{"compound": "surface-bound SiCl₂I₂ on IrSi (011) in the b < a < c axis setting, Si-terminated", "method": "r2SCAN+rVV10//rev-vdW-DF2", "remark": "the same calculation in rev-vdW-DF2 missed its lab check on binding energies", "harmonic-oscillator adsorption free energy at 10 Pa, 200 °C [eV]": 0.43, "harmonic-oscillator adsorption free energy at 10 Pa, 300 °C [eV]": 0.69, "harmonic-oscillator adsorption free energy at 10 Pa, 400 °C [eV]": 0.94}
{"compound": "Al(CH2CHCH2)I2 adsorbed on Al/Rh-terminated RhAl(110)", "method": "RPBE//rev-vdW-DF2", "remark": "the same calculation in rev-vdW-DF2 missed its lab check on binding energies; some starts fell apart, so it may be short-lived", "harmonic-oscillator adsorption free energy at 10 Pa, 200 °C [eV]": -0.29, "harmonic-oscillator adsorption free energy at 10 Pa, 300 °C [eV]": 0.02, "harmonic-oscillator adsorption free energy at 10 Pa, 400 °C [eV]": 0.32}
{"compound": "cyclo[CH(SiH3)CHCHCHCH] adsorbed on Ni/Si-terminated NiSi(111)", "method": "r2SCAN+rVV10//rev-vdW-DF2", "remark": "the same calculation in rev-vdW-DF2 missed its lab check on binding energies", "harmonic-oscillator adsorption free energy at 10 Pa, 200 °C [eV]": -0.62, "harmonic-oscillator adsorption free energy at 10 Pa, 300 °C [eV]": -0.32, "harmonic-oscillator adsorption free energy at 10 Pa, 400 °C [eV]": -0.01}
{"compound": "AlCl₃(ads) on Mo(321)", "method": "r2SCAN+rVV10//rev-vdW-DF2", "remark": "the same calculation in rev-vdW-DF2 missed its lab check on binding energies; some starts fell apart, so it may be short-lived", "harmonic-oscillator adsorption free energy at 10 Pa, 200 °C [eV]": -2.60, "harmonic-oscillator adsorption free energy at 10 Pa, 300 °C [eV]": -2.35, "harmonic-oscillator adsorption free energy at 10 Pa, 400 °C [eV]": -2.10}
{"compound": "MoF₅ on Si-terminated tetragonal MoSi₂(112)", "method": "optB88-vdW//rev-vdW-DF2", "remark": "the same calculation in rev-vdW-DF2 missed its lab check on binding energies", "harmonic-oscillator adsorption free energy at 10 Pa, 200 °C [eV]": -1.44, "harmonic-oscillator adsorption free energy at 10 Pa, 300 °C [eV]": -1.15, "harmonic-oscillator adsorption free energy at 10 Pa, 400 °C [eV]": -0.87}
{"compound": "SiH3N(C(CH3)(NCH(CH3)2))(CH(CH3)2) adsorbed on Ni-terminated δ-Ni2Si(100) (axes b < a < c)", "method": "optB88-vdW//rev-vdW-DF2", "remark": "the same calculation in rev-vdW-DF2 missed its lab check on binding energies", "harmonic-oscillator adsorption free energy at 10 Pa, 200 °C [eV]": -1.21, "harmonic-oscillator adsorption free energy at 10 Pa, 300 °C [eV]": -0.88, "harmonic-oscillator adsorption free energy at 10 Pa, 400 °C [eV]": -0.55}
{"compound": "CH₃NC(CH₃)NCH₂ adsorbed on the (100) facet of RuAl with Al as the terminating layer", "method": "rev-vdW-DF2", "remark": "this method missed its lab check on binding energies", "harmonic-oscillator adsorption free energy at 10 Pa, 200 °C [eV]": -1.88, "harmonic-oscillator adsorption free energy at 10 Pa, 300 °C [eV]": -1.56, "harmonic-oscillator adsorption free energy at 10 Pa, 400 °C [eV]": -1.25}
{"compound": "C₂H₂ adspecies on the Al termination of CuAl₂(001) (theta phase)", "method": "optB88-vdW//rev-vdW-DF2", "remark": "the same calculation in rev-vdW-DF2 missed its lab check on binding energies", "harmonic-oscillator adsorption free energy at 10 Pa, 200 °C [eV]": -1.02, "harmonic-oscillator adsorption free energy at 10 Pa, 300 °C [eV]": -0.77, "harmonic-oscillator adsorption free energy at 10 Pa, 400 °C [eV]": -0.52}
{"compound": "WO₂Br₂(ads) on W(110)", "method": "rev-vdW-DF2", "remark": "this method missed its lab check on binding energies; a bond is so stretched that an adsorbate may be little more than its pieces", "harmonic-oscillator adsorption free energy at 10 Pa, 200 °C [eV]": -3.33, "harmonic-oscillator adsorption free energy at 10 Pa, 300 °C [eV]": -3.04, "harmonic-oscillator adsorption free energy at 10 Pa, 400 °C [eV]": -2.75}
{"compound": "HMe-amd adsorbed on Al/Ir-terminated IrAl(110)", "system": "HMe-amd: N,N'-dimethylacetamidine", "method": "rev-vdW-DF2", "remark": "this method missed its lab check on binding energies", "harmonic-oscillator adsorption free energy at 10 Pa, 200 °C [eV]": -0.06, "harmonic-oscillator adsorption free energy at 10 Pa, 300 °C [eV]": 0.26, "harmonic-oscillator adsorption free energy at 10 Pa, 400 °C [eV]": 0.59}
{"compound": "HCp adsorbed on the ruthenium (0001) surface", "method": "optB88-vdW//rev-vdW-DF2", "remark": "the same calculation in rev-vdW-DF2 missed its lab check on binding energies", "harmonic-oscillator adsorption free energy at 10 Pa, 200 °C [eV]": -0.89, "harmonic-oscillator adsorption free energy at 10 Pa, 300 °C [eV]": -0.62, "harmonic-oscillator adsorption free energy at 10 Pa, 400 °C [eV]": -0.34}
{"compound": "SiCl₃OC(CH₃)(CHC(CH₃)(O)) adsorbed on the Si termination of PtSi(011) (unit cell with b < a < c)", "method": "r2SCAN+rVV10//rev-vdW-DF2", "remark": "the same calculation in rev-vdW-DF2 missed its lab check on binding energies; a lower, chelated state may have been missed", "harmonic-oscillator adsorption free energy at 10 Pa, 200 °C [eV]": -1.45, "harmonic-oscillator adsorption free energy at 10 Pa, 300 °C [eV]": -1.15, "harmonic-oscillator adsorption free energy at 10 Pa, 400 °C [eV]": -0.84}
{"compound": "CH₃NCH₂ on Al/Ni-terminated NiAl(110)", "method": "optB88-vdW//rev-vdW-DF2", "remark": "the same calculation in rev-vdW-DF2 missed its lab check on binding energies", "harmonic-oscillator adsorption free energy at 10 Pa, 200 °C [eV]": 0.18, "harmonic-oscillator adsorption free energy at 10 Pa, 300 °C [eV]": 0.46, "harmonic-oscillator adsorption free energy at 10 Pa, 400 °C [eV]": 0.73}
{"compound": "SiF₃I adsorbed on the (101̄2) facet of TaSi₂ with Si as the terminating layer", "method": "r2SCAN+rVV10//rev-vdW-DF2", "remark": "the same calculation in rev-vdW-DF2 missed its lab check on binding energies", "harmonic-oscillator adsorption free energy at 10 Pa, 200 °C [eV]": 0.86, "harmonic-oscillator adsorption free energy at 10 Pa, 300 °C [eV]": 1.10, "harmonic-oscillator adsorption free energy at 10 Pa, 400 °C [eV]": 1.33}
{"compound": "CH₃OH(ads) on Ni(111)", "method": "r2SCAN+rVV10//rev-vdW-DF2", "remark": "the same calculation in rev-vdW-DF2 missed its lab check on binding energies", "harmonic-oscillator adsorption free energy at 10 Pa, 200 °C [eV]": 0.42, "harmonic-oscillator adsorption free energy at 10 Pa, 300 °C [eV]": 0.65, "harmonic-oscillator adsorption free energy at 10 Pa, 400 °C [eV]": 0.87}
{"compound": "IrCl₃(ads) on Ir(111)", "method": "RPBE//rev-vdW-DF2", "remark": "the same calculation in rev-vdW-DF2 missed its lab check on binding energies", "harmonic-oscillator adsorption free energy at 10 Pa, 200 °C [eV]": -1.57, "harmonic-oscillator adsorption free energy at 10 Pa, 300 °C [eV]": -1.28, "harmonic-oscillator adsorption free energy at 10 Pa, 400 °C [eV]": -0.99}
{"compound": "O₂ adsorbed on the (111) facet of NiSi₂ with Si as the terminating layer", "method": "r2SCAN+rVV10//rev-vdW-DF2", "remark": "the same calculation in rev-vdW-DF2 missed its lab check on binding energies; some starts fell apart, so it may be short-lived", "harmonic-oscillator adsorption free energy at 10 Pa, 200 °C [eV]": -0.73, "harmonic-oscillator adsorption free energy at 10 Pa, 300 °C [eV]": -0.50, "harmonic-oscillator adsorption free energy at 10 Pa, 400 °C [eV]": -0.28}
{"compound": "CF₄(ads) on Rh(211)", "method": "optB88-vdW//rev-vdW-DF2", "remark": "the same calculation in rev-vdW-DF2 missed its lab check on binding energies", "harmonic-oscillator adsorption free energy at 10 Pa, 200 °C [eV]": 0.79, "harmonic-oscillator adsorption free energy at 10 Pa, 300 °C [eV]": 0.99, "harmonic-oscillator adsorption free energy at 10 Pa, 400 °C [eV]": 1.19}
{"compound": "CH3Cl adsorbed on Si/Ti-terminated C54-TiSi2(131) (axes a < b < c)", "method": "r2SCAN+rVV10//rev-vdW-DF2", "remark": "the same calculation in rev-vdW-DF2 missed its lab check on binding energies", "harmonic-oscillator adsorption free energy at 10 Pa, 200 °C [eV]": 0.10, "harmonic-oscillator adsorption free energy at 10 Pa, 300 °C [eV]": 0.32, "harmonic-oscillator adsorption free energy at 10 Pa, 400 °C [eV]": 0.53}
{"compound": "CH₄(ads) on Cu(111)", "method": "optB88-vdW//rev-vdW-DF2", "remark": "the same calculation in rev-vdW-DF2 missed its lab check on binding energies", "harmonic-oscillator adsorption free energy at 10 Pa, 200 °C [eV]": 0.64, "harmonic-oscillator adsorption free energy at 10 Pa, 300 °C [eV]": 0.79, "harmonic-oscillator adsorption free energy at 10 Pa, 400 °C [eV]": 0.94}
{"compound": "CH₂CCHC(CH₂)OH on the Sc/Si-terminated ScSi(010) surface (c < a < b setting)", "method": "rev-vdW-DF2", "remark": "this method missed its lab check on binding energies", "harmonic-oscillator adsorption free energy at 10 Pa, 200 °C [eV]": -1.58, "harmonic-oscillator adsorption free energy at 10 Pa, 300 °C [eV]": -1.29, "harmonic-oscillator adsorption free energy at 10 Pa, 400 °C [eV]": -1.00}
{"compound": "atomic Cl adsorbed on Si-terminated ZrSi2(021) (axes c < a < b)", "method": "r2SCAN+rVV10//rev-vdW-DF2", "remark": "the same calculation in rev-vdW-DF2 missed its lab check on binding energies", "harmonic-oscillator adsorption free energy at 10 Pa, 200 °C [eV]": -3.03, "harmonic-oscillator adsorption free energy at 10 Pa, 300 °C [eV]": -2.82, "harmonic-oscillator adsorption free energy at 10 Pa, 400 °C [eV]": -2.62}
{"compound": "SiI₄ on Co/Si-terminated CoSi(100)", "method": "rev-vdW-DF2", "remark": "this method missed its lab check on binding energies; an adsorbate has partly split", "harmonic-oscillator adsorption free energy at 10 Pa, 200 °C [eV]": -2.17, "harmonic-oscillator adsorption free energy at 10 Pa, 300 °C [eV]": -1.91, "harmonic-oscillator adsorption free energy at 10 Pa, 400 °C [eV]": -1.66}
{"compound": "AlH₂(acetylacetonate) adsorbed on Al/Co-terminated CoAl(110)", "system": "acac: acetylacetonate", "method": "RPBE//rev-vdW-DF2", "remark": "the same calculation in rev-vdW-DF2 missed its lab check on binding energies; some starts fell apart, so it may be short-lived", "harmonic-oscillator adsorption free energy at 10 Pa, 200 °C [eV]": -1.13, "harmonic-oscillator adsorption free energy at 10 Pa, 300 °C [eV]": -0.85, "harmonic-oscillator adsorption free energy at 10 Pa, 400 °C [eV]": -0.58}
{"compound": "SiF₂ on Si-terminated tetragonal WSi₂(112)", "method": "r2SCAN+rVV10//rev-vdW-DF2", "remark": "the same calculation in rev-vdW-DF2 missed its lab check on binding energies", "harmonic-oscillator adsorption free energy at 10 Pa, 200 °C [eV]": -1.01, "harmonic-oscillator adsorption free energy at 10 Pa, 300 °C [eV]": -0.76, "harmonic-oscillator adsorption free energy at 10 Pa, 400 °C [eV]": -0.50}
{"compound": "surface-bound Hf(N(CH₃)₂)4 on HfN (100), Hf/N-terminated", "method": "rev-vdW-DF2", "remark": "this method missed its lab check on binding energies; the program warned about an electronic state", "harmonic-oscillator adsorption free energy at 10 Pa, 200 °C [eV]": -1.27, "harmonic-oscillator adsorption free energy at 10 Pa, 300 °C [eV]": -0.89, "harmonic-oscillator adsorption free energy at 10 Pa, 400 °C [eV]": -0.50}
{"compound": "TaI3 adsorbed on N-terminated ε-TaN(10-11)", "method": "RPBE//rev-vdW-DF2", "remark": "the same calculation in rev-vdW-DF2 missed its lab check on binding energies; some starts fell apart, so it may be short-lived", "harmonic-oscillator adsorption free energy at 10 Pa, 200 °C [eV]": -3.11, "harmonic-oscillator adsorption free energy at 10 Pa, 300 °C [eV]": -2.80, "harmonic-oscillator adsorption free energy at 10 Pa, 400 °C [eV]": -2.50}
{"compound": "AlCpI2 adsorbed on Al-terminated γ-TiAl(110)", "method": "RPBE//rev-vdW-DF2", "remark": "the same calculation in rev-vdW-DF2 missed its lab check on binding energies; some starts fell apart, so it may be short-lived", "harmonic-oscillator adsorption free energy at 10 Pa, 200 °C [eV]": 0.78, "harmonic-oscillator adsorption free energy at 10 Pa, 300 °C [eV]": 1.05, "harmonic-oscillator adsorption free energy at 10 Pa, 400 °C [eV]": 1.32}
{"compound": "CH₂CHI(ads) on Pt(111)", "method": "RPBE//rev-vdW-DF2", "remark": "the same calculation in rev-vdW-DF2 missed its lab check on binding energies", "harmonic-oscillator adsorption free energy at 10 Pa, 200 °C [eV]": 0.51, "harmonic-oscillator adsorption free energy at 10 Pa, 300 °C [eV]": 0.79, "harmonic-oscillator adsorption free energy at 10 Pa, 400 °C [eV]": 1.07}
{"compound": "CH₃C(NH)NH₂(ads) on Co(0001)", "method": "rev-vdW-DF2", "remark": "this method missed its lab check on binding energies", "harmonic-oscillator adsorption free energy at 10 Pa, 200 °C [eV]": -0.09, "harmonic-oscillator adsorption free energy at 10 Pa, 300 °C [eV]": 0.21, "harmonic-oscillator adsorption free energy at 10 Pa, 400 °C [eV]": 0.50}